ThNBr (thorium nitride bromide) (P4/nmm) / r2SCAN+rVV10 shifted to the HSE06 gap / E_onset (direct absorption, α = 1/μm) 4.68 eV / theoretical absorption edge offset above E_g 1.06 eV / E_onset (direct absorption, α = 10/μm) 4.87 eV / α at 589 nm (direct transitions only) 0.00 per μm / ideal PCE at 0.5 μm absorber thickness (direct transitions only) 0.0 %
Rb2GdYO4 (P-3m1) / r2SCAN shifted to the HSE06 gap / E_onset (direct absorption, α = 1/μm) 5.39 eV / theoretical absorption edge offset above E_g 0.18 eV / E_onset (direct absorption, α = 10/μm) 5.70 eV / α at 589 nm (direct transitions only) 0.00 per μm / ideal PCE at 0.5 μm absorber thickness (direct transitions only) 0.0 %
ordered Mg0.5Zn0.5O (I-42d) / r2SCAN shifted to the HSE06 gap / E_onset (direct absorption, α = 1/μm) 3.79 eV / theoretical absorption edge offset above E_g 0.04 eV / E_onset (direct absorption, α = 10/μm) 4.41 eV / α at 589 nm (direct transitions only) 0.00 per μm / ideal PCE at 0.5 μm absorber thickness (direct transitions only) 0.3 %
Lu2Cu2O5 (Pna21) / r2SCAN shifted to the HSE06 gap / E_onset (direct absorption, α = 1/μm) 3.66 eV / theoretical absorption edge offset above E_g 0.03 eV / E_onset (direct absorption, α = 10/μm) 4.27 eV / α at 589 nm (direct transitions only) 0.00 per μm / ideal PCE at 0.5 μm absorber thickness (direct transitions only) 0.6 %